DFT results

Pt5InAs (space group P4/mmm), r2SCAN structure by r²SCAN → ballistic conductance per area (across the (001) plane) 0.208 ×10¹⁵ S/m², ballistic conductance per area (across the (100) plane) 0.163 ×10¹⁵ S/m², ballistic conductance per area (across the (110) plane) 0.167 ×10¹⁵ S/m², ballistic conductance per area (across the (101) plane) 0.178 ×10¹⁵ S/m², ballistic conductance per area (across the (111) plane) 0.172 ×10¹⁵ S/m²
alpha-quartz SiO2 (space group P3221), Zn on Si's site by HSE06 (remark: this charge state isn't settled) → distance from the Zn atom to its nearest neighbour, O (charge +4) 1.98 Å, displacement of the Zn atom from the lattice site (charge +4) 2.40 Å, distance from the Zn atom to its nearest neighbour, O (charge +2) 1.83 Å, displacement of the Zn atom from the lattice site (charge +2) 1.99 Å, distance from the Zn atom to its nearest neighbour, O (charge +1) 1.75 Å, displacement of the Zn atom from the lattice site (charge +1) 0.66 Å
N2O on the (111) surface of nickel by r²SCAN+rVV10//rev-vdW-DF2 (remark: the same calculation in rev-vdW-DF2 missed its lab check) → adsorption energy (negative if bound) -0.96 eV, formation energy (against NH3(g), H2O(g) and H2(g)) 3.92 eV
gas-phase ligand exchange ScCp2Cl + BH3 → ScHCp2 + BH2Cl by collision-limit rate theory on PW6B95-D3(BJ)//ωB97X-D3(BJ) (remark: not checked against measurements; no saddle was found, and the real rate may be far lower) → log10 of an upper bound on the rate constant in cm³ molecule⁻¹ s⁻¹ (100 °C, high-pressure limit) -25.2, log10 of an upper bound on the rate constant in cm³ molecule⁻¹ s⁻¹ (200 °C, high-pressure limit) -21.7, log10 of an upper bound on the rate constant in cm³ molecule⁻¹ s⁻¹ (300 °C, high-pressure limit) -19.4, log10 of an upper bound on the rate constant in cm³ molecule⁻¹ s⁻¹ (400 °C, high-pressure limit) -17.7
amorphous Si3N4 with 4.3×10¹⁴ cm⁻² NH2 and 4.3×10¹⁴ cm⁻² NH, tris(cyclopentadienyl)lanthanum adsorbed, slab cell with a surface area of 1.16 nm² by r²SCAN+rVV10 (remark: not checked against measurements; one patch of a glass that a learned potential made; the slab has a lower form) → molecular adsorption energy (negative if bound) -1.56 eV
cubic In3AlAs4 (space group P-43m, cubic), Ru atom occupying an In lattice site, atomically ordered alloy by r²SCAN+rVV10 with HSE06 band edges + a polaron self-interaction correction (remark: spin-orbit coupling matters here, and is left out; less sure for a partly filled d or f shell) → transition level above valence band (+1/0) 0.71 eV, transition level below conduction band (+1/0) 0.33 eV
dissociation of adsorbed CH4 into adsorbed CH3 and H on the Hf/N-terminated HfN(100) surface by r²SCAN+rVV10//rev-vdW-DF2 (remark: the same calculation in rev-vdW-DF2 missed its lab check; the program warned about an electronic state) → activation barrier from the adsorbed reactant 1.28 eV
P at the Σ3 symmetric tilt GB (coherent twin, plane (112), axis [1-10]) in bcc Mo, replacing Mo, 2.74 solute atoms per nm² by r²SCAN + Landauer transport (remark: this method missed its lab check on pure metals' clean boundaries; may not be converged) → specific resistance added to the clean boundary's 0.276 fΩ m², specific resistance 0.937 fΩ m², mean electron reflection probability 52.9 %, Landauer conductance per area 0.5649 ×10¹⁵ S/m²
H-covered 4H-SiC(000-1) with bilayer steps, apart from the reacting sites, reaction BH3(g) → BH2* + H* (dissociative adsorption; BH2 goes to the C atom and H to the Si atom) at an atom of a step's edge and a top atom bonded to it (bare Si and bare C), lateral cell area of 2.62 nm² by HSE06-D3(BJ)//r²SCAN+rVV10 (remark: r2SCAN+rVV10 missed its lab check on barriers) → activation barrier (from the adsorbed state) 0.06 eV, transition-state energy (relative to the separated reactants) -2.12 eV, reverse barrier 1.33 eV
amorphous In-Zn oxide (In:Zn = 1:3), Zn atom (neighbours O at 1.89, 1.96 and 2.01 Å; nearest metal In at 2.86 Å; 2.28 Å from the defect) at an O vacancy (charge +1; the missing O was bonded to 4 Zn; nearest metals Zn at 1.9 Å, Zn at 2.1 Å, Zn at 2.3 Å, Zn at 2.4 Å and Zn at 3.4 Å) by r²SCAN (remark: a learned potential made the glass; the structure isn't a minimum in HSE06; it may ionize in a larger cell; this form is never the stable one in HSE06) → net s spin on the atom (in its PAW sphere) 0.007 electrons, net p spin on the atom (in its PAW sphere) 0.011 electrons, net d spin on the atom (in its PAW sphere) 0.007 electrons
monoclinic HfO2 (space group P21/c), N on O's site next to Si on Hf's site, charge +3, on the O site with 3 Hf at 2.04 to 2.14 Å, atom: Si with 4 O at 1.71 to 1.80 Å and 1 N at 1.82 Å, part of the defect by HSE06 ΔSCF on r²SCAN geometries (remark: such values missed their lab check; the frozen core may make Si's shifts 10 to 20% too large) → core-level Si 2p binding-energy shift (relative to Si on Hf's site at charge 0) 0.68 eV
sphalerite-structure AlN:Sc (58.3 at.% of cations), cell and ions relaxed to zero stress, single Sc28Al20N48 SQS cell by r²SCAN+rVV10 → volume per cation site 25.22 Å³
amorphous Ga-Zn-O with Ga:Zn = 1:2, O atom (neighbours Zn at 1.83 Å (which has 3 O), Zn at 1.87 Å (4 O), Zn at 1.90 Å (3 O); 3.05 Å from the defect) at an O vacancy (charge +1; the missing O was bonded to 1 Ga and 3 Zn; nearest metals Zn at 1.6 Å, Zn at 1.9 Å, Zn at 2.2 Å, Ga at 3.2 Å and Zn at 3.2 Å) by r²SCAN (remark: a learned potential made the glass; this form is never the stable one in HSE06) → net s spin on the atom (in its PAW sphere) 0.008 electrons, net p spin on the atom (in its PAW sphere) 0.055 electrons
amorphous In-Zn-O with In:Zn = 1:5, Zn atom (bonded to 4 O; 3.57 Å from the defect) at an O vacancy (charge 0; the missing O was bonded to 1 In and 3 Zn; nearest metals Zn at 1.6 Å, Zn at 1.7 Å, In at 2.2 Å, Zn at 2.6 Å and Zn at 3.1 Å) by r²SCAN (remark: such values missed their lab check; a learned potential made the glass; the sign means little, as η is near 1) → quadrupole coupling C_Q of ⁶⁷Zn -15.7 MHz, field-gradient asymmetry η 0.91
an O vacancy holding one H in amorphous In-Ga-Zn oxide (In:Ga:Zn = 2:3:1), charge -1, with H bonded to Ga at 1.63 Å, and 2.48 Å from the nearest O by r²SCAN (remark: a learned potential made the glass; this method's wavenumbers just missed their lab check) → highest harmonic wavenumber of H 1584 cm-1, Bader charge of H -0.50 e
CO2 adsorbate on a clean NiSi(010) substrate, space group Pnma (No. 62, standard setting), b shortest, undissociated, 0.89 molecules/nm² by r²SCAN+rVV10 (remark: the thin slab distorts; the surface is metastable, as it has a lower form) → shortest bond from adsorbate C to surface Si 1.97 Å, shortest bond from adsorbate O to surface Si 1.68 Å, largest change in C-O bond length on adsorption 0.228 Å